DFT results

Compound & System & Functional & Remark & Deformation energy of the surface [eV] & Deformation energy of the adsorbate [eV] & Interaction energy of the deformed adsorbate and surface [eV] & Nonlocal dispersion term of the adsorption energy [eV] \\
\hline
EtOH adsorbed on Ge(111), with one H on each top Ge atom & intact molecule, surface coverage 0.80 nm^-2 & r2SCAN+rVV10 & - & 0.01 & 0.00 & -0.24 & -0.15 \\
Ta(NMe2)5 adsorbed on fluorinated β-Ga2O3(010), with 2.9 terminal F and 8.7 bridging F per nm² & intact molecule, surface coverage 0.73 nm^-2 & r2SCAN+rVV10 & partly dissociated, with a bond stretched by over 18%; the surface is metastable, as it has a lower form; a bond of the surface opens & 2.95 & 3.16 & -9.08 & -1.08 \\